DFT results

[DFT (r2SCAN)] Cu2CdSiTe4 (Fmm2, orthorhombic): mean atomic volume = 28.0 Å³/atom
[DFT-PBEsol] Sc2Cu6Ge (C2/m, monoclinic): mean atomic volume = 14.2 Å³/atom
[PET-MAD-S 1.6 (machine-learned potential)] Ag5Cu2 (I4/mmm, tetragonal): mean atomic volume = 15.7 Å³/atom
[DFT (r2SCAN)] Zr3SnO8 (P-43m): mean atomic volume = 11.3 Å³/atom
[DFT (r2SCAN)] Cd2ZnS2Te (P3m1): mean atomic volume = 26.4 Å³/atom
[DFT-PBEsol] Ge3Se2O4 (P1, triclinic): mean atomic volume = 17.5 Å³/atom
[MACE-MPA-0 (machine-learned potential)] La8As5S3 (R-3m): mean atomic volume = 28.0 Å³/atom
[DFT (r2SCAN)] Zr2S (Cmcm): mean atomic volume = 20.4 Å³/atom